Simulation summary

Cu2GeS3 (Imm2, no. 44), uniaxially strained by -1.2% along [001]
functional: DFT-r2SCAN
volume per atom: 18.3 Å^3/atom

NiMoO3 (nickel molybdenum oxide) (R-3, no. 148), under biaxial strain of -1% in the (0001) plane
functional: PET-OMat-S (machine-learned potential)
remark: doubtful: it relaxed to a cell whose proportions differ from the given one's by over 8%
volume per atom: 11.2 Å^3/atom

CdB2PbO6 (R-3, no. 148)
functional: PET-OMat-S (machine-learned potential)
volume per atom: 11.8 Å^3/atom

Sc6As2PS3 (C2/m, no. 12)
functional: PET-MAD-S 1.6 (machine-learned potential)
volume per atom: 18.8 Å^3/atom

Sn5S2Se2Te (R3m, no. 160), under biaxial strain of -2.4% in the (10-10) plane
functional: DFT-r2SCAN
remark: doubtful: the cell's symmetry or starting geometry may have kept it from a lower structure
volume per atom: 26.7 Å^3/atom

Au3VSe4 (gold vanadium selenide) (P-43m, no. 215), under biaxial strain of +0.75% in the (110) plane
functional: PET-MAD-S 1.6 (machine-learned potential)
volume per atom: 26.7 Å^3/atom

In4N3As (Pmm2, no. 25)
functional: GFN1-xTB (tight binding)
volume per atom: 19.1 Å^3/atom

Hf-Mg compound Hf5Mg (P4/mmm, no. 123)
functional: MS2
volume per atom: 21.7 Å^3/atom